compound  theory  remark  dissociation energy D_0 [eV]
the gas-phase dissociation Ni(OAc)⁻ → Ni⁻ + OAc  ωB97M-V//ωB97X-D3(BJ)  not checked against measurements; a ground state's spin is unsure  3.76
gas-phase dissociation MoO2Cl(OMe)⁻ → MoO2(OMe)⁻ + Cl  ωB97M-V//ωB97X-D3(BJ)  not checked against measurements  4.38
gas-phase dissociation CCl3I⁺ (in loosely held pieces) → CCl2I⁺ + Cl  ωB97M-V//ωB97X-D3(BJ)  not checked against measurements  1.40
the gas-phase dissociation V(NEtMe)2⁻ → V(NEtMe)⁻ + NEtMe  ωB97M-V//ωB97X-D3(BJ)  not checked against measurements  2.85
removal of one neutral hydrogen atom from gaseous InH3(AsH3)⁻ to leave InH2(AsH3)⁻  ωB97M-V//ωB97X-D3(BJ)  not checked against measurements  2.06
the gas-phase dissociation PClBr2⁺ → PClBr + Br⁺  ωB97M-V//ωB97X-D3(BJ)  not checked against measurements  4.77
gas-phase dissociation [(GaF3)2]⁻ (rearranged) → GaF3⁻ + GaF3  ωB97M-V//ωB97X-D3(BJ)  not checked against measurements  2.25
the gas-phase dissociation SiH(NiPr2)⁻ → SiH + NiPr2⁻  ωB97M-V//ωB97X-D3(BJ)  not checked against measurements; more diffuse functions might bind the anion more  3.32
Cl⁺ loss from the rearranged gas-phase CHClBrI⁺ ion to give CHBrI  ωB97M-V//ωB97X-D3(BJ)  not checked against measurements  6.61
B⁺ + CO dissociation channel of gaseous B(CO)⁺  ωB97M-V//ωB97X-D3(BJ)  not checked against measurements  0.79
removal of one neutral hydrogen atom from gaseous InH(OH)2⁻ to leave In(OH)2⁻  ωB97M-V//ωB97X-D3(BJ)  not checked against measurements  1.36
the gas-phase dissociation IrOF⁻ → IrF + O⁻  ωB97M-V//ωB97X-D3(BJ)  not checked against measurements; unsure, as CCSD(T) disagrees; includes a large, rough spin-orbit shift  6.51
dissociation of gaseous SiHF⁺ into SiF and H⁺  ωB97M-V//ωB97X-D3(BJ)  not checked against measurements  7.19
the gas-phase dissociation SnMe2Br⁻ → SnMeBr + CH3⁻  ωB97M-V//ωB97X-D3(BJ)  not checked against measurements  3.71
the gas-phase dissociation InMe3(NH3)⁺ → InMe3⁺ + NH3  ωB97M-V//ωB97X-D3(BJ)  not checked against measurements  1.21
gas-phase dissociation MgMe(OH)⁻ → MgMe + OH⁻  ωB97M-V//ωB97X-D3(BJ)  not checked against measurements  3.12
gas-phase dissociation CoCl2(NHMe2)⁺ → CoCl2 + HNMe2⁺  ωB97M-V//ωB97X-D3(BJ)  not checked against measurements  0.36
gas-phase dissociation AlMe2(iPr)⁻ → AlMe(iPr)⁻ + CH3  ωB97M-V//ωB97X-D3(BJ)  not checked against measurements; the ion is at best metastable  2.53
gas-phase dissociation YCl3(OH2)⁻ → YCl2(OH2)⁻ (as loosely held pieces) + Cl  ωB97M-V//ωB97X-D3(BJ)  not checked against measurements  5.39
gas-phase dissociation GeMe3(O2CH)⁺ → GeMe3 + O2CH⁺ (rearranged)  ωB97M-V//ωB97X-D3(BJ)  not checked against measurements  2.93
gas-phase dissociation Sn(SMe)4⁺ → Sn(SMe)3⁺ + SMe  ωB97M-V//ωB97X-D3(BJ)  not checked against measurements  1.15
gas-phase dissociation GeMeCl3⁺ → GeMeCl2 + Cl⁺  ωB97M-V//ωB97X-D3(BJ)  not checked against measurements  6.28
gas-phase dissociation Re(OMe)⁺ → Re + OCH3⁺ (rearranged)  ωB97M-V//ωB97X-D3(BJ)  not checked against measurements  2.48
the gas-phase dissociation ZnCl(StBu)⁻ → Zn(StBu)⁻ + Cl  ωB97M-V//ωB97X-D3(BJ)  not checked against measurements  3.67